Simulation summary

## Cs3Ag2SrBr9 (space group P-3m1)
r2SCAN+rVV10 results
σ_abs/V for a small spherical nanoparticle in water at λ = 400–700 nm: 7.2 μm²/μm³
σ_abs/V for a small spherical nanoparticle in water at λ = 700–1350 nm: 19 μm²/μm³

## FeTh8S17 (space group C2/m)
r²SCAN results
formation enthalpy: -2.17 eV/atom

## La2PdAuZn4 (space group Amm2)
r²SCAN results
CIE L*: 80
a* coordinate in CIELAB color space: -4
color parameter b*: 4
CIELAB chroma: 6

## Rb2Li2ThS4 (space group C2/m)
r2SCAN+rVV10 results
average net Bader charge per Rb atom: 0.81 e
average net Bader charge per Li atom: 0.87 e
average net Bader charge per Th atom: 2.35 e
average net Bader charge per S atom: -1.43 e

## CaAgAuSn (space group F-43m)
r²SCAN results
atomic volume: 21.4 A^3/atom

## La3Co2Sn3 (space group C2/m)
r²SCAN results
shear modulus G: 30.4 GPa
elastic modulus (E): 78.6 GPa
Poisson's ratio: 0.29
density: 7.45 g/cm³
inverse volume compressibility: 59.7 GPa
universal anisotropy index A^U: 1.5

## B2 GdAl
r²SCAN results
remark: metallic, and in good metals electrons carry most of the heat
bulk modulus divided by modulus of rigidity: 1.79
longitudinal sound velocity: 4.14 km s⁻¹
sound velocity v_T (shear mode): 2.34 km s⁻¹
average speed of sound: 2.61 km s⁻¹
Debye temp.: 269 K
theoretical minimum κ_L: 0.59 W/m·K

## CaLa3Y2Se6 (space group C2/m)
r2SCAN+rVV10 results
Ca 3d contribution to N(E_F) in states per eV per Ca atom: 0.21
La 5d contribution to N(E_F) in states per eV per La atom: 0.89
La 4f contribution to N(E_F) in states per eV per La atom: 0.19
Y 4d contribution to N(E_F) in states per eV per Y atom: 0.66
Se 4p contribution to N(E_F) in states per eV per Se atom: 0.064

## SrNiTeO6 (space group P312)
r2SCAN+U results
shear modulus G: 54.7 GPa
elastic modulus (E): 141 GPa
Poisson's ratio: 0.29
density: 5.17 g/cm³
inverse volume compressibility: 105 GPa
universal anisotropy index A^U: 0.91

## Sc4BSeS2 (space group I-4m2)
r²SCAN results
plasma frequency: 3.41 eV
Fermi velocity v_F (rms): 5.69 ×10⁵ m/s
electrical resistivity times electron MFP: 24.3 ×10⁻¹⁶ Ω m²
minimum plasma frequency: 2.92 eV
plasma frequency along the direction where it is highest: 3.64 eV
ρ_0λ along the best axis: 22.4 ×10⁻¹⁶ Ω m²

## Mg17Al12 (space group I-43m)
r²SCAN results
plasma frequency: 4.30 eV
Fermi velocity v_F (rms): 6.69 ×10⁵ m/s
electrical resistivity times electron MFP: 19.5 ×10⁻¹⁶ Ω m²

## Sb3O4F (space group Cc)
r2SCAN shifted to the HSE06 gap results
long-wavelength refractive index: 2.02
clamped-ion dielectric permittivity ε(∞): 4.10
real part of the complex refractive index at 589 nm: 2.10
Δn(λ → ∞): 0.111
birefringence at 589 nm: 0.130
Abbe number: 20

## Ni5Pt6Sb (space group Immm)
r²SCAN results
Ni 3d orbital occupancy per atom: 8.7
barycentre of the filled part of the Ni 3d band referenced to the Fermi energy: -1.99 eV
Pt 5d orbital occupancy per atom: 9.0
barycentre of the filled part of the Pt 5d band referenced to the Fermi energy: -3.72 eV
Sb 5s orbital occupancy per atom: 1.6
barycentre of the filled part of the Sb 5s band referenced to the Fermi energy: -10.75 eV

## Zr2CoNi3Si4 (space group P-4m2)
r²SCAN results
single-crystal elastic constant C11: 293 GPa
single-crystal elastic constant C12: 95.2 GPa
single-crystal elastic constant C13: 162 GPa
single-crystal elastic constant C33: 250 GPa
single-crystal elastic constant C44: 103 GPa
single-crystal elastic constant C66: 93.9 GPa

## HoPtIn (space group P-62m)
r²SCAN results
density of states at the Fermi energy including spin-orbit interaction: 0.72 per eV per atom

## TiCo3Ga2 (space group P4/mmm)
r²SCAN results
electric field gradient V_zz at Ti: 2.53 ×10²¹ V/m²
η of the EFG at Ti: 0.00
Ti quadrupolar coupling constant C_Q (absolute value): 15.1 MHz
highest ν_NQR(Ti): 3.23 MHz
electric field gradient V_zz at Ga: -2.20 ×10²¹ V/m²
η of the EFG at Ga: 0.00

## TiVMoO6 (space group P42nm)
r2SCAN+U results
V quadrupolar coupling constant C_Q (absolute value): 8.78 MHz
highest ν_NQR(V): 1.86 MHz
electric field gradient V_zz at Mo: 3.74 ×10²¹ V/m²
η of the EFG at Mo: 0.24
Mo quadrupolar coupling constant C_Q (absolute value): 1.99 MHz
highest ν_NQR(Mo): 0.590 MHz

## BaSrZrS4 (space group I4mm)
r2SCAN+rVV10 results
first-neighbor distance r(Zr–S): 2.47 angstrom
first-neighbor distance r(Sr–S): 2.94 angstrom
first-neighbor distance r(Ba–S): 2.99 angstrom

## Mn2Ti3Sn(PO4)6 (space group R3)
r2SCAN+U results
atomic volume: 12.7 A^3/atom

## BaPtCd2 (space group Cmcm)
r²SCAN results
Ba 5p orbital occupancy per atom: 6.0
barycentre of the filled part of the Ba 5p band referenced to the Fermi energy: -13.81 eV
Pt 5d orbital occupancy per atom: 9.5
barycentre of the filled part of the Pt 5d band referenced to the Fermi energy: -2.77 eV
Cd 4d orbital occupancy per atom: 10
barycentre of the filled part of the Cd 4d band referenced to the Fermi energy: -8.97 eV

## La4Zn3Si (space group P4/mmm)
r²SCAN results
CIE L*: 81
a* coordinate in CIELAB color space: -2
color parameter b*: 2
CIELAB chroma: 3

## PaCuGe (space group P-6m2)
r²SCAN results
plasma frequency: 0.83 eV
Fermi velocity v_F (rms): 1.40 ×10⁵ m/s
electrical resistivity times electron MFP: 106 ×10⁻¹⁶ Ω m²
minimum plasma frequency: 0.78 eV
plasma frequency along the direction where it is highest: 0.85 eV
ρ_0λ along the best axis: 105 ×10⁻¹⁶ Ω m²

## CdAlRhO4 (space group P4122)
r²SCAN results
electron DOS mass m_de: 0.43 mₑ
effective density of states in the conduction band at 300 K: 7e+18 per cm³
energy of the next conduction band above the lowest one: 0.25 eV
hole effective mass m_h*: 13 mₑ
DOS effective mass m*_DOS (holes): 13 mₑ
effective density of states for holes at T = 300 K: 1.2e+21 per cm³

## Ac2MgCoO6 (space group Fm-3m)
r2SCAN+U results
electron effective mass m*: 32.00 mₑ